First-principles data

HSE06+D3 predicts that Cs$_6$GaSb$_3$ (P6$_3$/mmc) has an energy of formation of -0.54 eV/atom. the RPA on the rivals' mixture (on r2SCAN's orbitals) predicts that CsK2P (Fm-3m) has an energy above the rivals' mixture by the RPA of 18 meV per atom. DFT (r2SCAN) gives Cs$_2$GeICl$_3$ (Pnma) an energy of formation of -1.60 eV/atom. hybrid DFT (HSE06) predicts that Rb$_2$KCu$_3$P$_2$ (R$\bar{3}$m) has a calculated band gap of 2.12 eV. AMSET without the carriers' screening of phonons (r2SCAN's bands fitted to HSE06's, with spin-orbit coupling) gives Hf$_4$Zr$_6$Co$_9$AuSn$_2$Bi$_8$ (P$\bar{4}$) (temperature: 900, bands: hse06, carriers: electrons, doping: 19) a Seebeck coefficient with 10¹⁹ electrons per cm³ at 900 K by AMSET of -561 μV/K, a peak power factor with electrons at 900 K by AMSET of 39.0 μW/(cm K²), a peak power factor with electrons at 900 K by AMSET along the best axis of 66.2 μW/(cm K²), a ratio of the best axis's peak power factor with electrons at 900 K by AMSET to the worst axis's at that doping of 2.6 and a peak figure of merit with electrons at 900 K for an assumed lattice of 1.55. DFT (r2SCAN) gives Ba$_7$Ru$_8$O$_{24}$ (Pm$\bar{3}$m) a bulk modulus of 177 GPa. r2SCAN+rVV10 predicts that Ge$_3$OF$_4$ (P2$_1$3) has a net moment of 0.00 μB/atom. r2SCAN+rVV10 gives BiScS$_3$ (P2$_1$/m) a shear modulus of 20 GPa and a Young's modulus of 51 GPa. r2SCAN, harmonic predicts that NiRuBe$_2$ (Fm$\bar{3}$m) has a lowest optical phonon at Γ (negative if imaginary) by r2SCAN of 242 cm⁻¹, a highest phonon at Γ without the LO shift by r2SCAN of 487 cm⁻¹, a lowest phonon among the waves that double the cell (negative if imaginary) by r2SCAN of 92 cm⁻¹, a most imaginary phonon (negative, or 0 if there is none) by r2SCAN of 0 cm⁻¹, a top of the phonon spectrum by r2SCAN of 494 cm⁻¹ and a mean phonon frequency by r2SCAN of 322 cm⁻¹. r2SCAN+U predicts that BeFeGeO$_4$ (R3) has a net moment of 0.00 μB/atom. r2SCAN+rVV10 gives the (2 0 1) surface of IrAsTe (P2$_1$3) a surface energy of 1.66 J/m2. hybrid DFT (HSE06) predicts that YTiRuO$_6$ (Pna2$_1$) has a calculated band gap of 2.38 eV. Meep, on r2SCAN gives L12 HfPt$_3$ a wire-grid extinction ratio at 193 nm of 18.4 dB and a wire-grid transmittance at 193 nm of 29 %. hybrid DFT (HSE06) gives silicon carbide (P6$_3$) a calculated least direct gap of 3.38 eV, a density of 3.20 g/cm³ and an energy above competing phases of 39 meV/atom. Experiment gives SiC (6H, 15R and 3C mixture) a density of 3.22 g/cm³ (ceramic, hot-pressed, mixed polytypes). Experiment gives SiC (cubic, F-43m) a smallest direct gap of 6.0 eV (300 K). r2SCAN+rVV10 gives InAlTe$_2$ICl (P3m1) a shear modulus of 10 GPa and a Young's modulus of 27 GPa. Meep, on r2SCAN with the gap of HSE06 gives YWB$_4$ (Pbam) a wire grid's extinction ratio at 248 nm of 39.4 dB and a wire grid's transmittance at 248 nm of 42 %. r2SCAN+U with independent particles and r2SCAN+U's gap predicts that orthorhombic tin tungstate has a spread of the onset of absorption between polarisations of 0.41 eV, an electronic permittivity by independent particles of 6.70, an absorption coefficient at 589 nm of 0.75 per μm and a limiting solar efficiency of a film 30 nm thick of 7.8 %. r2SCAN+rVV10 gives CsVW2S6 (P-62m) a net moment of 0.00 μB/atom. hybrid DFT (HSE06) predicts that Zn$_3$Ga$_4$N$_6$ (Pnnm) has a calculated band gap of 1.76 eV. DFT (r2SCAN) predicts that Sc$_3$ZnAl$_7$Ge (I4/mmm) has a net moment of 0.00 μB/atom. r2SCAN+U gives MgFe$_2$PdO$_6$ (R3) a calculated least direct gap of 1.63 eV. r2SCAN+rVV10 gives the (1 1 0) surface of BiZnAlS$_4$ (P4/nnc) an ionization energy of 5.66 eV. r2SCAN+DMFT at 600 K with a fixed double counting, paramagnetic, with an assumed rate for phonons predicts that Fe$_4$Zn$_9$ (I$\bar{4}$3m) has a resistivity at 600 K by DMFT of 169 μΩ cm. DFT (r2SCAN) predicts that Ca5MgZn8O2N8 (R-3m) has an energy of formation of -0.94 eV/atom. DFT (r2SCAN) predicts that Al$_2$CTe (P4$_1$2$_1$2) has a density of 4.21 g/cm³ and a cohesive energy of 4.52 eV/atom. DFT (r2SCAN) gives Pb$_3$MgSe$_2$S$_2$ (I4/mmm) a bulk modulus of 57 GPa. r2SCAN+U predicts that NaAg$_3$Bi$_2$Ni$_4$V$_6$O$_{24}$ (C2/c) has a calculated band gap of 2.06 eV. DFT (r2SCAN) gives ZrMoC2 (R-3m) a density of 7.62 g/cm³, an energy above competing phases of 103 meV/atom, a cohesive energy of 7.12 eV/atom and a states at Fermi level of 0.31 per eV per atom. HSE06+D3 gives In$_2$SbAs (P$\bar{4}$m2) an energy of formation of -0.18 eV/atom. r2SCAN, from the optical spectrum gives RbNi2F6 (Fd-3m) a plasma energy of the free electrons of 1.63 eV. hybrid DFT (HSE06) gives RhPS (Pbca) a calculated least direct gap of 2.13 eV and a calculated band gap with spin-orbit coupling of 2.03 eV. DFT (r2SCAN) gives Fe$_2$CoNi (F$\bar{4}$3m) a volume of 11.3 Å³/atom.